DFT results

DD-RSH-CAM predicts that a native Ge interstitial (Geᵢ) in phenacite-type germanium nitride (remark: further charges may be stable) has a trap level Et − Ev (1+/0) of 4.26 eV and a trap depth Ec − Et (1+/0) of 0.17 eV.
r2SCAN+rVV10 predicts that the (010) face of C₂H₁₀AlB₅N₂O₁₀ (space group No. 7) (outermost layer H (out of OH), subsurface O (out of OH) and H, from the bulk band edges) has an electron affinity χ of 1.65 eV.
r2SCAN meta-GGA predicts that the (201) face of Y₂Cu₂In (space group No. 127) (outermost layer Cu, subsurface Y) has a workfunction of 3.46 eV.
r2SCAN+U predicts that the (210) face of MgW₂O₆ (space group No. 31) (outermost layer O, subsurface O and W₂O, from the bulk band edges) has an E_vac − E_VBM of 5.67 eV.